Simulation summary

r2SCAN gives Ba$_{3}$Zn$_{3}$Bi$_{4}$ [P2$_{1}$/m, no. 11] a magnetic moment per atom of 0.00 μB per atom.
r2SCAN gives Ti4GeSi7 [P-1] a shear modulus of elasticity of 110 GPa and a modulus of elasticity of 259 GPa.
r2SCAN+U gives Sc$_{2}$Ti$_{3}$IrO$_{12}$ [P312, no. 149] a volume of 11.2 A^3/atom.
r2SCAN+rVV10 gives MnCoAsF [Pmmn, no. 59] a crystal density of 5.77 g/cm³, a ΔE vs. competing phases of 220 meV atom⁻¹, an energy of cohesion of 4.16 eV per atom and a Fermi-level density of states of 0.48 per eV per atom.
r2SCAN+U gives ZnFeIn2Ga2O7N [P3m1] a crystal density of 6.25 g/cm³ and a ΔE vs. competing phases of 35 meV atom⁻¹.
r2SCAN gives α-Li$_{3}$N a crystal density of 1.33 g/cm³, a ΔE vs. competing phases of -252 meV atom⁻¹ and an energy of cohesion of 2.83 eV per atom. Measurements on it find a density of 1.27 g/cm³.
r2SCAN predicts that Y$_{9}$C [C222$_{1}$, no. 20] has a volume of 30.7 A^3/atom.
r2SCAN predicts that a (010) slab of orthorhombic perovskite SrHfO$_{3}$ [Pnma, no. 62] has a surface energy of 1.32 J/m^2.
r2SCAN+U predicts that orthorhombic CuNb$_{2}$O$_{6}$ has a bulk modulus B$_{0}$ of 142 GPa.
r2SCAN predicts that Ba$_{2}$LaAg$_{2}$ [R$\bar{3}$, no. 148] has a magnetic moment per atom of 0.05 μB per atom.
r2SCAN+rVV10 gives Nb$_{2}$Mn$_{3}$Al [P6$_{3}$/mmc, no. 194] a largest atom-resolved magnetic moment of 2.75 Bohr magnetons, a magnetisation μ$_{0M}$ of 0.00 T, a spin polarization ratio at the Fermi energy (absolute value) of 0.00 % and a FM stabilisation energy against the most favourable competing order of -178 meV per magnetic atom.
r2SCAN predicts that NaSrSb [F$\bar{4}$3m, no. 216] has an E(ZrBeSi-type) − E(this structure) of 14 meV atom⁻¹.
r2SCAN+rVV10 gives In$_{2}$Ge$_{3}$Sb$_{2}$ [Imm2, no. 44] a crystal density of 5.60 g/cm³, a ΔE vs. competing phases of 86 meV atom⁻¹, an energy of cohesion of 3.32 eV per atom and a Fermi-level density of states of 0.07 per eV per atom.
DFT (r2SCAN) predicts that VB$_{2}$O$_{4}$ [C2/c, no. 15] (start: r²SCAN) has an energy gap E$_{g}$ of the r²SCAN calculation used as input to G₀W₀ of 2.94 eV.
r2SCAN+rVV10 gives PNTe [Cmce, no. 64] a volume of 21.2 A^3/atom.
r2SCAN+rVV10 predicts that Zn$_{2}$CrS$_{4}$ [Cm, no. 8] (remark: the magnetic order is undecided) has a magnetic moment per atom of 0.32 μB per atom.